Calculated properties

Formula  Space group  Functional  D(E) averaged from about 0.2 eV below to about 0.2 eV above E_F [states/eV per atom]
La2Pd3Ge  R-3m  rSCAN  0.670